DFT results

Q: What does r2SCAN give for a (001) slab of Y<sub>5</sub>Ni<sub>10</sub>Al<sub>2</sub> (No. 44) (NM calculation)?
A: The specific surface energy is 1.56 J m⁻².

Task: estimate the r2SCAN result for a (102) slab of CdBeS<sub>2</sub> (No. 122).
Answer: specific surface energy 0.52 J m⁻²

Task: estimate the r2SCAN result for a (11-23) slab of Ga<sub>5</sub>Al<sub>3</sub>GeO<sub>14</sub> (No. 146) (remark: may be polar).
Answer: specific surface energy 1.38 J m⁻²

Task: estimate the r2SCAN result for a (210) slab of antiperovskite Mn<sub>3</sub>NiN (No. 221).
Answer: specific surface energy 1.68 J m⁻²

Task: estimate the r2SCAN result for a (213) slab of VRe<sub>4</sub>B<sub>3</sub> (No. 140).
Answer: specific surface energy 2.70 J m⁻²

Q: What does PBEsol give for a (11-23) slab of VNi<sub>2</sub>Be (No. 194) (NM calculation)?
A: The specific surface energy is 2.80 J m⁻².

Q: What does r2SCAN+rVV10 give for the (131) surface of Sc2InO (Cmcm)?
A: The specific surface energy is 1.36 J m⁻².

Task: estimate the r2SCAN+rVV10 result for a (201) slab of Tl<sub>3</sub>NdSe<sub>3</sub> (No. 11).
Answer: specific surface energy 0.23 J m⁻²

Q: What does r2SCAN give for a (010) slab of Cs<sub>15</sub>AgPd<sub>8</sub>I<sub>16</sub>Cl<sub>32</sub> (No. 8)?
A: The specific surface energy is 0.24 J m⁻².

Q: What does r2SCAN+rVV10 give for the (0001) surface of Li12Ni9Al26Si (P-3m1) (no spin)?
A: The specific surface energy is 1.20 J m⁻².

Task: estimate the r2SCAN result for a (221) slab of PdInSn (No. 64).
Answer: specific surface energy 0.86 J m⁻²

Q: What does r2SCAN give for the (210) surface of CaTiTeO6 (Pna21)?
A: The specific surface energy is 1.10 J m⁻².

Task: estimate the r2SCAN result for the (100) surface of Cr2Mo3O12 (Pbcn).
Answer: specific surface energy 0.53 J m⁻²

Task: estimate the PBEsol result for the (10-11) surface of Zr4SnB2N2 (P-6m2).
Answer: specific surface energy 2.01 J m⁻²

Task: estimate the r2SCAN result for a (100) slab of CuZnGaSe<sub>3</sub> (No. 8) (remark: may be polar).
Answer: specific surface energy 0.53 J m⁻²

Q: What does r2SCAN give for a (0001) slab of NaGe<sub>10</sub>MoTe<sub>8</sub>Se<sub>4</sub> (No. 156)?
A: The specific surface energy is 0.19 J m⁻².